[MS-B86bl] HfNb₆Mo₂, slab model of the (001) surface, slab thickness of about 9 Å, indexed in the ordered cell, Nb atoms nearest the surface replaced with V: calculated band gap = 0.00 eV